DFT results

## Ba1 In4 Ir1 (Pmma, #51), (0 0 1) slab, Ba termination above 2 In
DFT-r2SCAN results
outer atoms move out from slab middle (Ba): -0.06 Å

## Br1 F3 Rb1 Sb1 (P-1, #2), (1 -1 0) slab, F termination above Sb
DFT-r2SCAN results
outer atoms move out from slab middle (F): -0.10 Å